{"compound": "gas-phase reaction SiMe2(OMe)2 + HF → SiMeF(OMe)2 + CH4", "method": "transition-state theory on ωB97M-V//PBE0-D3(BJ)", "remark": "not checked against measurements; the barrier from the reactants' complex may be much higher", "log10 of the rate per molecule in s⁻¹ under 100 Pa of the co-reactant (200 °C)": -12.0, "log10 of the rate per molecule in s⁻¹ under 100 Pa of the co-reactant (300 °C)": -9.5, "log10 of the rate per molecule in s⁻¹ under 100 Pa of the co-reactant (400 °C)": -7.7}
{"compound": "a free-standing (101) film of 6 cation layers cut from tetragonal (P42/nmc) HfO2", "system": "indexed on a 3.6 × 3.6 × 5.2 Å cell, bare, doped with 2 Sc for Hf and 1 O vacancy per 45 Å² cell, dopants in the second cation layer", "method": "r²SCAN on r²SCAN+rVV10 geometries", "remark": "the same calculation in r2SCAN+rVV10 missed its lab check; the doped film is only metastable; includes the doped film's leaving its phase with the dopants in the middle", "segregation energy from the film's middle (negative if favorable) [eV per Sc]": 0.125}
{"compound": "one Au atom on free-standing monolayer 1H-MoS2 with a 21.8° tilt boundary of pentagons and heptagons, with S-S bonds", "method": "RPBE on r²SCAN+rVV10 geometries", "remark": "not checked against measurements", "barrier to pass through the sheet from its deepest site [eV]": 0.93}
{"compound": "amorphous InGaZnO4 of low density (4.75 g/cm³)", "system": "Zn atom (bonded to 3 O at 1.84 to 2.00 Å), defect-free, quenched sample 8", "method": "HSE06 on r²SCAN geometries", "remark": "such values missed their lab check; a learned potential made the glass", "quadrupole coupling C_Q of ⁶⁷Zn [MHz]": 51.2}